transition-state theory on r2SCAN+rVV10 (no better than guessing on published processes) gives the initial uptake of (cyclopentadienyl)tris(dimethylamido)hafnium after the inhibitor iodoethane (100 Pa; a layer with a one-molecule gap in each cell wherever it stays) on Ru(0001) (clean) vs. a-HfO2 (6.7 OH nm⁻²) (precursor partial pressure 10 Pa) (remark: this method missed its lab check on sticking probabilities; first steps on ideal surfaces, not a film's selectivity; one patch of a glass that a learned potential made; this approach missed its lab check on selectivity; uptake on Ru(0001) may be too high) a log10 of the relative uptake rate on Ru(0001) versus HfO2 at 150 °C of 0.0, a log10 of the relative uptake rate on Ru(0001) versus HfO2 at 250 °C of 0.6 and a log10 of the relative uptake rate on Ru(0001) versus HfO2 at 350 °C of 1.8.